Within r²SCAN, interstitial H paired with interstitial O in molybdenum (#229) (108-site supercell) (remark: not checked against measurements) is found to have an E<sub>b</sub> of the most stable configuration found (E<sub>b</sub> > 0 for attraction) of 0.183 eV. The Mg-C pair (Mg on Ru's site and interstitial C) in Ru (P63/mmc) (96-site supercell, 2.11 Å apart, sharing 4 host neighbours, C beside 5 Ru) was studied in r²SCAN (remark: not checked against measurements; the interaction reaches far, so further shells and periodic images may matter), where its binding energy E<sub>b</sub> (positive values indicate an attractive interaction) equals 0.378 eV. A pair of substitutional manganese (replacing copper) and interstitial oxygen atoms in copper dialuminide (#140) (θ phase structure, 96-site supercell, 3.84 Å apart, sharing 1 host neighbour, O beside 4 Al) was studied in RPBE on rescaled r²SCAN geometries (remark: not checked against measurements; the functionals find different magnetic states), where its binding energy E<sub>b</sub> (positive values indicate an attractive interaction) equals 0.083 eV. Within RPBE-D3(0) on r²SCAN+rVV10 geometries, one F atom on free-standing monolayer h-BN with a single B vacancy whose 3 rim atoms are replaced by O (remark: barely checked against measurements) is found to have an E<sub>b</sub> (most stable site, vs. free atom, positive when bound) of 1.88 eV, an adsorption energy vs ½ F<sub>2</sub> at the lowest-energy site of -0.90 eV and a deepest-site energy referenced to an adatom on the defect-free sheet of -0.08 eV. Within r²SCAN+rVV10, one Sc atom on suspended single-layer 1H-WSe<sub>2</sub> with two adjacent Se2 double vacancies, each an empty column (remark: this method missed its lab check) is found to have an adsorption energy at the most stable site, relative to the isolated atom (positive = bound) of 5.39 eV, an energy at the penetration transition state, referenced to the free atom of -4.28 eV, an E<sub>f</sub> at the lowest-energy site (μ_Sc = bulk Sc) of -1.19 eV, an E<sub>f</sub> of the penetration transition state (μ_Sc = bulk Sc) of -0.08 eV, an energy relative to an adatom on the pristine sheet at its deepest site of -3.81 eV and an E<sub>TS</sub> for penetration vs. adatom on the pristine sheet of -2.70 eV. The defect complex of Ti_Al with off-centre O_Ni in nickel monoaluminide (#221) (CsCl type structure, 108-site supercell, 1.97 Å apart, on lattice sites 2.48 Å apart, sharing 3 host neighbours, O beside 3 Al and 1 Ni) was studied in RPBE on rescaled r²SCAN geometries (remark: not checked against measurements; may include binding to the vacancy beside O), where its binding energy E<sub>b</sub> (positive values indicate an attractive interaction) equals 0.492 eV. one Ta atom on free-standing pristine monolayer h-BN, at 6% biaxial tension was studied in RPBE on r²SCAN+rVV10 geometries (remark: the same calculation in r2SCAN+rVV10 missed its lab check), where its adsorption energy at the most stable site, relative to the isolated atom (positive = bound) equals 0.58 eV and its energy at the penetration transition state, referenced to the free atom equals 1.77 eV. A pair of carbon interstitials in cobalt (#225) (108-site supercell, 4.33 Å apart, sharing no host neighbours, each C beside 6 Co) was studied in RPBE on rescaled r²SCAN geometries (remark: not checked against measurements), where its binding energy E<sub>b</sub> (positive values indicate an attractive interaction) equals -0.026 eV. single Nb atom on freestanding 1T-HfS<sub>2</sub> monolayer with two S vacancies at nearest sites on opposite faces was studied in RPBE on r²SCAN+rVV10 geometries (remark: the same calculation in r2SCAN+rVV10 missed its lab check), where its adsorption energy at the most stable site, relative to the isolated atom (positive = bound) equals 4.88 eV, its energy at the penetration transition state, referenced to the free atom equals -2.77 eV, its energy relative to an adatom on the pristine sheet at its deepest site equals -0.55 eV and its E<sub>TS</sub> for penetration vs. adatom on the pristine sheet equals 1.56 eV. one Br atom on free-standing graphene with a single C vacancy whose 3 rim atoms are replaced by N was studied in rev-vdW-DF2 on r²SCAN+rVV10 geometries (remark: barely checked against measurements), where its E<sub>b</sub> (most stable site, vs. free atom, positive when bound) equals 1.16 eV, its adsorption energy vs ½ Br<sub>2</sub> at the lowest-energy site equals 0.08 eV and its deepest-site energy referenced to an adatom on the defect-free sheet equals -0.30 eV. a single P atom on a freestanding 1H-WS<sub>2</sub> monolayer with one S vacancy in the top surface was studied in r²SCAN+rVV10 (remark: barely checked against measurements), where its E<sub>b</sub> (most stable site, vs. free atom, positive when bound) equals 4.52 eV and its deepest-site energy referenced to an adatom on the defect-free sheet equals -3.94 eV. one O atom on isolated single-sheet h-BN with a divacancy defect was studied in RPBE-D3(0) on r²SCAN+rVV10 geometries (remark: barely checked against measurements), where its E<sub>b</sub> (most stable site, vs. free atom, positive when bound) equals 8.40 eV, its adsorption energy vs ½ O<sub>2</sub> at the lowest-energy site equals -5.51 eV and its deepest-site energy referenced to an adatom on the defect-free sheet equals -6.79 eV.